Relaxed structures from a DFT study of Cl on Te's site next to In on Cd's site in CdTe (F-43m)

They can include metastable forms, forms that only their symmetry keeps from distorting, and reference structures, such as a clean host or a free molecule. Many lattices were held, and may come from another functional. Learned potentials proposed many of the starting structures, and made any amorphous part.

A supercell with the defect (31 Cd, 1 Cl, 1 In and 31 Te atoms), relaxed in r2SCAN:
64
Lattice="0 0 13.1147 0 13.1149 0 -13.1149 0 0" pbc="T T T"
Cd -12.995 0.135 0.022
Cd -9.827 9.848 0.001
In -2.857 10.17 0.426
Te -4.946 8.187 1.55
Te -4.884 1.584 1.612
Te -1.647 4.939 1.632
Te -11.54 8.239 1.611
Te -8.187 11.479 1.636
Te -11.401 1.711 1.694
Te -8.194 4.927 1.661
Cl -0.993 12.137 2.285
Cd -3.356 6.585 3.216
Cd -6.549 9.783 3.216
Cd -9.797 0.008 3.292
Cd -6.531 3.258 3.254
Cd -0.003 3.336 3.276
Cd -9.873 6.6 3.252
Cd -3.256 0.135 3.397
Cd -13.007 9.879 3.386
Te -8.166 1.647 4.934
Te -11.468 4.947 4.925
Te -4.903 4.903 4.908
Te -8.2 8.2 4.904
Te -1.668 8.239 4.853
Te -4.879 11.451 4.853
Te -1.585 1.711 4.992
Te -11.393 11.508 5
Cd -6.57 6.542 6.521
Cd -0.027 6.601 6.52
Cd -6.524 13.089 6.53
Cd -13.101 0.009 6.597
Cd -9.837 3.29 6.557
Cd -3.286 3.31 6.599
Cd -9.792 9.815 6.602
Cd -3.278 9.848 6.566
Te -11.46 1.647 8.228
Te -4.904 1.612 8.198
Te -8.195 4.917 8.198
Te -1.618 4.928 8.2
Te -11.491 8.2 8.194
Te -4.931 8.182 8.163
Te -8.181 11.49 8.212
Te -1.642 11.479 8.206
Cd -6.58 3.239 9.814
Cd -9.874 6.541 9.823
Cd -3.309 6.537 9.811
Cd -6.565 9.816 9.829
Cd -0.064 9.783 9.845
Cd -0.025 3.258 9.862
Cd -3.353 13.042 9.873
Cd -9.863 13.089 9.869
Te -1.731 8.189 11.45
Te -8.195 1.613 11.49
Te -1.667 1.584 11.51
Te -11.486 4.903 11.49
Te -4.94 4.883 11.454
Te -8.231 8.181 11.462
Te -4.89 11.345 11.503
Te -11.54 11.451 11.514
Cd -0.063 6.586 13.037
Cd -6.521 13.043 13.04
Cd -9.795 3.31 13.107
Cd -3.281 3.299 13.112
Cd -6.584 6.536 13.084

A supercell with the defect (31 Cd, 1 Cl, 1 In and 31 Te atoms), relaxed in HSE06:
64
Lattice="0 0 13.1147 0 13.1149 0 -13.1149 0 0" pbc="T T T"
Cd -12.988 0.141 0.007
Cd -3.28 3.296 -0.001
Cd -9.83 9.846 0
In -2.866 10.148 0.418
Te -4.89 1.593 1.616
Te -1.645 4.936 1.633
Te -11.537 8.237 1.615
Te -4.956 8.174 1.566
Te -8.188 11.477 1.635
Te -11.406 1.706 1.694
Te -8.2 4.924 1.659
Cl -1.012 12.122 2.265
Cd -3.352 6.579 3.222
Cd -6.553 9.783 3.222
Cd -9.793 0.007 3.291
Cd -6.536 3.266 3.259
Cd -0.001 3.335 3.278
Cd -9.869 6.597 3.256
Cd -3.271 0.139 3.403
Cd -13.003 9.876 3.39
Te -8.167 1.648 4.933
Te -11.468 4.945 4.926
Te -4.906 4.904 4.913
Te -8.202 8.199 4.908
Te -1.665 8.237 4.856
Te -4.886 11.454 4.86
Te -1.586 1.706 4.987
Te -11.397 11.513 4.997
Cd -6.569 6.545 6.527
Cd -0.024 6.597 6.524
Cd -6.529 13.093 6.537
Cd -13.103 0.008 6.601
Cd -9.835 3.288 6.559
Cd -3.285 3.304 6.594
Cd -9.796 9.819 6.598
Cd -3.278 9.847 6.563
Te -11.461 1.648 8.226
Te -4.905 1.616 8.198
Te -8.195 4.916 8.199
Te -1.62 4.925 8.194
Te -11.487 8.199 8.192
Te -4.931 8.185 8.165
Te -8.184 11.488 8.209
Te -1.643 11.477 8.205
Cd -6.574 3.244 9.819
Cd -9.868 6.545 9.824
Cd -3.306 6.536 9.808
Cd -6.562 9.821 9.832
Cd -0.057 9.784 9.841
Cd -0.02 3.267 9.857
Cd -3.347 13.048 9.869
Cd -9.855 13.094 9.863
Te -1.714 8.176 11.44
Te -8.195 1.617 11.488
Te -1.663 1.593 11.504
Te -11.481 4.904 11.488
Te -4.936 4.887 11.457
Te -8.229 8.184 11.462
Te -4.897 11.363 11.496
Te -11.533 11.454 11.507
Cd -0.057 6.58 13.042
Cd -6.524 13.049 13.046
Cd -9.8 3.305 13.108
Cd -6.587 6.535 13.087

A supercell with the defect (31 Cd, 1 Cl, 1 In and 31 Te atoms), relaxed in PBEsol:
64
Lattice="0 0 13.1147 0 13.1149 0 -13.1149 0 0" pbc="T T T"
Cd -9.83 9.849 0.001
In -2.867 10.115 0.415
Te -4.896 1.603 1.617
Te -1.647 4.943 1.632
Te -11.532 8.235 1.615
Te -4.966 8.174 1.581
Te -8.186 11.478 1.636
Te -11.415 1.698 1.697
Te -8.208 4.921 1.659
Cl -1.052 12.088 2.227
Cd -3.352 6.579 3.229
Cd -6.561 9.789 3.233
Cd -9.793 0.006 3.291
Cd -6.541 3.272 3.264
Cd -0.005 3.34 3.274
Cd -9.869 6.597 3.26
Cd -3.281 0.143 3.402
Cd -13.01 9.878 3.384
Te -8.169 1.647 4.934
Te -11.468 4.942 4.925
Te -4.905 4.903 4.919
Te -8.2 8.195 4.913
Te -1.664 8.235 4.861
Te -4.89 11.456 4.867
Te -1.582 1.697 4.978
Te -11.402 11.511 4.992
Cd -6.563 6.548 6.534
Cd -0.02 6.598 6.524
Cd -6.532 13.098 6.541
Cd -13.102 0.007 6.6
Cd -9.834 3.292 6.56
Cd -3.281 3.294 6.587
Cd -9.801 9.817 6.593
Cd -3.277 9.849 6.563
Te -11.46 1.647 8.224
Te -4.905 1.618 8.2
Te -8.191 4.917 8.202
Te -1.621 4.922 8.186
Te -11.481 8.195 8.193
Te -4.925 8.189 8.174
Te -8.187 11.486 8.206
Te -1.642 11.478 8.208
Cd -6.569 3.249 9.824
Cd -9.86 6.548 9.83
Cd -3.297 6.533 9.805
Cd -6.561 9.832 9.833
Cd -0.046 9.79 9.833
Cd -0.016 3.273 9.852
Cd -9.852 13.098 9.861
Cd -3.346 13.054 9.869
Te -1.699 8.176 11.429
Te -8.193 1.619 11.489
Te -1.662 1.603 11.498
Te -11.475 4.903 11.489
Te -4.933 4.895 11.46
Te -8.22 8.188 11.467
Te -4.889 11.366 11.505
Te -11.526 11.456 11.503
Cd -0.049 6.58 13.041
Cd -6.524 13.054 13.047
Cd -12.991 0.143 13.113
Cd -9.807 3.294 13.112
Cd -3.28 3.299 13.113
Cd -6.59 6.533 13.096

A supercell with the defect (31 Cd, 1 Cl, 1 In and 31 Te atoms), relaxed in RPBE:
64
Lattice="0 0 13.1147 0 13.1149 0 -13.1149 0 0" pbc="T T T"
Cd -3.279 3.306 0
Cd -9.83 9.853 0.002
In -2.743 10.167 0.535
Te -4.929 8.212 1.507
Te -4.9 1.591 1.597
Te -1.649 4.949 1.63
Te -11.559 8.239 1.592
Te -8.188 11.482 1.633
Te -11.391 1.722 1.694
Te -8.189 4.948 1.669
Cl -0.989 12.18 2.289
Cd -9.895 6.614 3.245
Cd -3.39 6.584 3.199
Cd -6.554 9.764 3.196
Cd -9.802 0.003 3.295
Cd -6.538 3.257 3.253
Cd -0.009 3.339 3.27
Cd -3.294 0.17 3.417
Cd -13.011 9.881 3.382
Te -1.69 8.24 4.832
Te -4.89 11.438 4.84
Te -8.168 1.644 4.936
Te -11.471 4.946 4.923
Te -4.902 4.894 4.913
Te -8.204 8.199 4.899
Te -1.585 1.721 5.002
Te -11.383 11.495 5.011
Cd -6.574 6.539 6.513
Cd -0.037 6.615 6.496
Cd -6.521 13.079 6.522
Cd -13.099 0.004 6.592
Cd -9.836 3.292 6.558
Cd -3.283 3.314 6.624
Cd -9.768 9.815 6.627
Cd -3.277 9.854 6.564
Te -11.458 1.645 8.226
Te -4.899 1.593 8.204
Te -8.193 4.916 8.201
Te -1.611 4.949 8.204
Te -11.497 8.199 8.188
Te -4.937 8.187 8.156
Te -8.157 11.491 8.237
Te -1.646 11.483 8.205
Cd -6.585 3.219 9.809
Cd -9.883 6.538 9.818
Cd -3.324 6.541 9.81
Cd -0.082 9.765 9.839
Cd -0.028 3.258 9.855
Cd -6.532 9.823 9.863
Cd -3.372 13.012 9.894
Cd -9.871 13.08 9.872
Te -4.948 4.875 11.446
Te -8.19 1.594 11.495
Te -1.682 1.591 11.493
Te -11.482 4.893 11.492
Te -8.239 8.186 11.455
Te -1.768 8.212 11.465
Te -11.553 11.439 11.504
Te -4.815 11.281 11.578
Cd -0.078 6.585 13.007
Cd -6.499 13.012 13.022
Cd -12.976 0.171 13.1
Cd -9.769 3.315 13.111
Cd -6.585 6.541 13.069
